DFT results

According to DFT (PBEsol), Nb3N2O3 (Cmc2_1) has a calculated density of 5.720 g/cm3, a mean distance to the closest neighbouring atom of 1.965 angstrom, an a-axis lattice constant of 3.787 angstrom, a b lattice parameter of 10.28 angstrom, a cell length c of 10.58 angstrom and a mean Nb-site bond distance (CN = 6) of 2.127 angstrom.